Simulation summary

RuCrO4 (space group I41md, No. 109) was studied in r2SCAN, where its total magnetic moment per atom equals 0.37 μ_B/atom.
SrPdF$_{6}$ (space group R$\bar{3}$) was studied in r2SCAN+rVV10, where its total magnetic moment per atom equals 0.00 μ_B/atom.
NiTi$_{3}$S$_{6}$ (space group R$\bar{3}$) was studied in PBE, where its total magnetic moment per atom equals 0.00 μ_B/atom.
Li$_{2}$Fe$_{3}$RuO$_{8}$ (space group C2/m) was studied in r2SCAN+U, where its total magnetic moment per atom equals 0.14 μ_B/atom.
Within r2SCAN+D4, C$_{7}$H$_{4}$NCl (space group P1) is found to have a total magnetic moment per atom of 0.00 μ_B/atom.
Ta2CN (space group P63/mmc) was studied in r2SCAN, where its total magnetic moment per atom equals 0.00 μ_B/atom.
Within r2SCAN+rVV10, CsCoF$_{4}$ (space group P4/mmm) is found to have a total magnetic moment per atom of 0.00 μ_B/atom.
Within PBE, Na$_{3}$AgIn$_{4}$S$_{8}$ (space group R$\bar{3}$m) is found to have a total magnetic moment per atom of 0.00 μ_B/atom.
Within r2SCAN+D4, LiAsSeS (space group Cc) is found to have a total magnetic moment per atom of 0.00 μ_B/atom.
NaTaWO$_{6}$ (space group Imma) was studied in r2SCAN, where its total magnetic moment per atom equals 0.00 μ_B/atom.
Within r2SCAN+rVV10, Mg3SbAs (space group C2/c) is found to have a total magnetic moment per atom of 0.00 μ_B/atom.
Within r2SCAN, CaLaCoO$_{4}$ (space group C2/m) is found to have a total magnetic moment per atom of 0.00 μ_B/atom.
Ruddlesden-Popper Sr$_{3}$Fe$_{2}$O$_{6}$ was studied in HSE06, where its total magnetic moment per atom equals 0.00 μ_B/atom.
Cu$_{2}$MgS$_{2}$ (space group P$\bar{3}$m1) was studied in PBE, where its total magnetic moment per atom equals 0.00 μ_B/atom.
Within r2SCAN, VMnB (space group Cmcm) is found to have a total magnetic moment per atom of 0.00 μ_B/atom.
Within r2SCAN+U, layered LiVO$_{2}$ is found to have a total magnetic moment per atom of 0.00 μ_B/atom.
CsAg$_{2}$F$_{5}$ (space group I4$_{1}$md) was studied in r2SCAN, where its total magnetic moment per atom equals 0.00 μ_B/atom.
Within optB86b-vdW, Ti$_{2}$AgHg (space group P4/mmm) (remark: the magnetic order is undecided) is found to have a total magnetic moment per atom of 0.03 μ_B/atom.
Within r2SCAN, NiBe$_{2}$Ge (space group I4/mmm) is found to have a total magnetic moment per atom of 0.00 μ_B/atom.
Within r2SCAN+rVV10, Na$_{4}$LiBi (space group R3m) is found to have a total magnetic moment per atom of 0.00 μ_B/atom.
Cr3Ge (space group Pm-3n) was studied in r2SCAN, where its total magnetic moment per atom equals 0.00 μ_B/atom.
calcium metagermanate (space group C2/c) was studied in r2SCANh, where its total magnetic moment per atom equals 0.00 μ_B/atom.
Within r2SCAN+rVV10, NbKrBr5 (space group P-1) is found to have a total magnetic moment per atom of 0.00 μ_B/atom.
ZrNi2S (space group P63/mmc) was studied in PBE, where its total magnetic moment per atom equals 0.00 μ_B/atom.
Within PBE, Be$_{6}$O$_{3}$N$_{2}$ (space group R3m) is found to have a total magnetic moment per atom of 0.00 μ_B/atom.
KNiO(PO4) (space group Pna21) was studied in r2SCAN+U (remark: the magnetic order is undecided), where its total magnetic moment per atom equals 0.00 μ_B/atom.
MnTc(BO3)2 (space group R-3) was studied in r2SCAN+U, where its total magnetic moment per atom equals 0.20 μ_B/atom.
Li$_{2}$MgTiO$_{4}$ (space group Pmn2$_{1}$) was studied in r2SCAN, where its total magnetic moment per atom equals 0.00 μ_B/atom.
Zr$_{5}$GeSb$_{3}$ (space group P6$_{3}$/mcm) was studied in PBE, where its total magnetic moment per atom equals 0.00 μ_B/atom.
Within r2SCAN, InGaTe$_{2}$ (space group P6$_{3}$mc) is found to have a total magnetic moment per atom of 0.00 μ_B/atom.
Within PBE, CsNi$_{2}$Te$_{2}$ (space group I4/mmm) is found to have a total magnetic moment per atom of 0.00 μ_B/atom.
Cu$_{2}$GaBS$_{4}$ (space group I$\bar{4}$) was studied in r2SCAN, where its total magnetic moment per atom equals 0.00 μ_B/atom.